Simulation summary

Calculations on ScPb2BiO6 (space group P4/mmm) with PBEsol yield a density of 9.007 g/cm³, a mean distance to the nearest neighbour of 2.192 Å, a lattice constant a of 4.139 Å, a lattice constant c of 8.224 Å and a mean distance from the Bi site to its 6 nearest neighbours of 2.062 Å.
With PBE, we obtain for ordered SnS0.5Te0.5 (space group P4/mmm) a density of 5.654 g/cm³, a mean distance to the nearest neighbour of 3.076 Å, a lattice constant a of 4.350 Å, a lattice constant c of 6.163 Å and a mean distance from the Sn site to its 6 nearest neighbours of 3.078 Å.
In experiments on SbO2 (cervantite, Pna21), the density is 6.64 g/cm³ (synthetic). Calculations on SbO2 (space group P42/mnm) with PBEsol yield a density of 6.249 g/cm³, a mean distance to the nearest neighbour of 2.134 Å, a lattice constant a of 4.931 Å, a lattice constant c of 3.361 Å and a shortest distance from Sb to another atom of 2.134 Å.
In the lab, unstrained CoSi2 (cubic, Fm-3m) shows a density of 4.95 g/cm³. With LDA, we obtain for fluorite-type CoSi2 (space group Fm-3m) (+1.6% biaxial strain in the (110) plane) a density of 5.091 g/cm³, a mean distance to the nearest neighbour of 2.293 Å, a shortest distance from Co to its first shell of neighbours of 2.293 Å, a longest distance from Co to its first shell of neighbours of 2.311 Å and a strain normal to the (110) plane of -1.519 %.